Calculated properties

crystal; case; functional; remark; E_centroid (O K-edge XAS, 528–548 eV, 1 eV broadening, calibrated to expt. ZnO peak, avg. of the 3 sites bonded to 3 In + 1 Zn) [eV]; E_centroid (O K-edge XAS, 528–548 eV, 1 eV broadening, calibrated to expt. ZnO peak, avg. of the 7 sites bonded to 1 In + 3 Zn) [eV]; avg. O K-edge XAS ΔE_onset (25 sites, ref. same atom without defect) [eV]; displacement of the oxygen K-edge absorption threshold energy from the same atom's defect-free value, minimum over 25 sites [eV]; O K-edge XANES onset shift vs. the same atom without the defect (max of 25 sites) [eV]; O K-edge onset shift std. dev. (1σ, 25 sites) [eV]
amorphous In-Zn mixed oxide with a molar In-to-Zn ratio of 1:1; O atom (of those within 4 Å) whose 1s level changes most at an O vacancy (charge 0); LAK with a full core hole on r2SCAN geometries; "such values missed their lab check; a learned potential made the glass; some sites may ionize in a larger cell; some sites aren't minima in HSE06; some sites include a lasting rearrangement of the glass"; 538.46; 538.47; -0.21; -0.74; 0.33; 0.25